Calculated properties

When CuYOTe (space group P4/nmm) is calculated with HISS, the single-crystal elastic constant C33 is 111.9 GPa, the single-crystal elastic constant C44 is 25.37 GPa, the Poisson's ratio from the Hill-averaged bulk and shear moduli is 0.299, the speed of sound (longitudinal, polycrystalline) is 4.454 km/s, the speed of sound (shear waves, polycrystal) is 2.385 km/s and the θD from the mean sound velocity is 298.9 K.
When Ti2PdAg (space group Fm-3m) is calculated with vdW-DF2, the cell volume per atom is 18.0 Å3/atom.
We ran r²SCAN on Ge2Nb4GaSiSb4 (space group I-42m) and found that its D(E) averaged from about 0.4 eV below to about 0.4 eV above EF is 0.257 states/eV per atom, its frequency of the highest optical mode at Γ in the computed cell is 315.9 cm^-1 and its ΔE_mix vs. P4̄m2 GeNb₂SiSb₂ and P4̄m2 GeNb₂GaSb₂ is -9.287 meV per atom.
We ran HSE on SnCuPdPt (space group I4̄m2) and found that its D(E) averaged from about 0.2 eV below to about 0.2 eV above EF is 0.266 states/eV per atom and its mean Fermi speed is 10.04 10⁵ m/s.
We ran r2SCAN+SOC on SnAlNb₄C₂ (space group P6̄m2) and found that its ΔHf is -0.56 eV atom⁻¹.
When Hf2ZrTiSi2 (space group Fmm2) is calculated with r²SCAN, the cell volume per atom is 18.0 Å3/atom.
When W₂Pd₂TiHf (space group Imm2) is calculated with PET-OMat-S (machine-learned potential) (remark: without LO-TO splitting), the highest-frequency Γ mode without LO–TO splitting is 282 cm^-1.
When GaAgSe₂O₈ (space group C2/m) is calculated with MACE-MPA-0 (machine-learned potential) (remark: without LO-TO splitting), the highest-frequency Γ mode without LO–TO splitting is 843 cm^-1.
We ran PET-OMat-S (machine-learned potential) on AlInPAs (space group P3m1) and found that its cell volume per atom is 24.9 Å3/atom.
When Heusler AlNi₂Hf is calculated with LDA, the D(E) averaged from about 0.2 eV below to about 0.2 eV above EF is 0.712 states/eV per atom and the mean Fermi speed is 3.850 10⁵ m/s.
We ran PBEsol+DMFT on TiSrSb (space group I4/mmm) (+0.5% biaxial strain in the (110) plane) and found that its calculated band gap Eg is 0.00 eV.
We ran r²SCAN on Lu₄Sr₃O₉ (space group R32) and found that its cell volume per atom is 15.3 Å3/atom.
When SiGe (space group P3̄m1) is calculated with HSE, the calculated band gap Eg is 0.77 eV. In experiments on Si0.5Ge0.5 (alloy, amorphous), the optical gap is 1.43 eV (film, hydrogenated a-Si,Ge:H, about 50 at.% Ge, magnetron sputtered, Tauc plot).
When Al₂GaY₃N₆ (space group P3m1) is calculated with GGA-PBEsol, the single-crystal elastic constant C33 is 218.8 GPa, the single-crystal elastic constant C44 is 28.71 GPa, the Poisson's ratio from the Hill-averaged bulk and shear moduli is 0.364, the speed of sound (longitudinal, polycrystalline) is 6.453 km/s, the speed of sound (shear waves, polycrystal) is 2.986 km/s and the θD from the mean sound velocity is 413.2 K.
We ran PET-OMat-S (machine-learned potential) on AlScYN₃ (space group P3m1) (+1% uniaxial strain along [0001]) and found that its cell volume per atom is 11.6 Å3/atom.
We ran GGA-PBEsol on vacancy-ordered double perovskite rubidium hexachloropalladate (space group Fm3̄m) and found that its wavenumber of the lowest-lying optical phonon at the Brillouin zone centre (negative if imaginary) is 48.01 cm^-1.
We ran r²SCAN on Al₃In₄Sb₄As₃ (space group R3m) and found that its cell volume per atom is 29.7 Å3/atom.
When Ba3Se2Te (space group P-3m1) is calculated with GGA-PBEsol, the hole effective mass (harmonic mean over directions) is 0.482 m_0, the Hill shear modulus is 20.93 GPa, the polycrystalline Young's modulus (Hill) is 52.89 GPa, the single-crystal elastic constant C11 is 63.37 GPa and the single-crystal elastic constant C12 is 20.26 GPa.
We ran GGA-PBEsol on Ga₃IrSr (space group I4mm) and found that its single-crystal elastic constant C33 is 130.9 GPa, its single-crystal elastic constant C44 is 33.48 GPa, its direction-averaged Drude plasma frequency is 5.235 eV, its Drude plasma frequency for light polarized in the basal plane is 5.629 eV, its ħω_p,c is 4.339 eV and its bulk resistivity × MFP, directional mean is 12.17 10⁻¹⁶ Ω m².
When SnInLi₆ (space group P6̄m2) (on the lattice of Mg6InSn) is calculated with v2-sregTM, the D(E) averaged from about 0.2 eV below to about 0.2 eV above EF is 0.463 states/eV per atom.
We ran GGA-PBEsol on PtIr₂Zr (space group Cmmm) and found that its D(E) averaged from about 0.4 eV below to about 0.4 eV above EF is 0.519 states/eV per atom.
When AuZnBa₄ (space group P4/mmm) is calculated with vdW-DF3-opt1, the D(E) averaged from about 0.4 eV below to about 0.4 eV above EF is 1.300 states/eV per atom.
We ran r²SCAN on Sn₂AuPd₃ (space group P3̄m1) and found that its ΔHf is -0.39 eV atom⁻¹.
We ran GGA-PBEsol on AlCu₂Ti (space group P4mm) and found that its single-crystal elastic constant C13 is 133.0 GPa, its single-crystal elastic constant C33 is 145.2 GPa, its single-crystal elastic constant C44 is 104.1 GPa, its direction-averaged Drude plasma frequency is 4.507 eV, its Drude plasma frequency for light polarized in the basal plane is 4.378 eV and its ħω_p,c is 4.753 eV.